compound; case; functional; remark; average Si–O bond length over 4 bonds to the defect Si [angstrom]; total spin magnetic moment [μB]
ferroelectric orthorhombic HfO2; Si atom occupying a Hf lattice site next to an O-site vacancy, charge +2, at a 3-fold site of O, C1 symmetry; DFT (r2SCAN); the structure may be metastable in r2SCAN; 1.683; 0